{"formula": "gas-phase reaction Zr(MeCp)Et3 → Zr(MeCp)Et2 + Et", "xc": "PBE0-D3(BJ)", "Zr-C distance to the leaving ligand in the reactant [Å]": 2.260, "total Wiberg-Mayer bond order to the leaving ligand": 0.81, "relaxed force constant of the bond that breaks [N/m]": 152, "Bader charge on the leaving ligand in the reactant [e]": -0.56, "electronic dissociation energy to unrelaxed fragments [kJ/mol]": 326}